r²SCAN+rVV10 predicts that AgAlS4Sn [I-4] has an energy of formation of -0.76 eV/atom.
r²SCAN+D4 gives HLuTe [P-6m2] an energy of formation of -1.24 eV/atom.
DFT (r2SCAN) gives Ag8B3C [Pm-3m] an energy of formation of 0.98 eV/atom.
DFT (r2SCAN) predicts that Cu2LaO4Y [P-3m1] has an energy of formation of -2.56 eV/atom.
r²SCAN+rVV10 gives AgAl4Y [Immm] (remark: doubtful: it includes the strain energy of another functional's geometry) an energy of formation of -0.19 eV/atom.
r²SCAN-L gives GaNb2Ti [P4/mmm] an energy of formation of -0.25 eV/atom.
DFT-PBEsol gives La4Te2Se2HF3 [Cm] an energy of formation of -2.51 eV/atom.
optB86b-vdW gives AlAu2Cd [P4/mmm] (remark: doubtful: it includes the strain energy of another functional's geometry) an energy of formation of -0.20 eV/atom.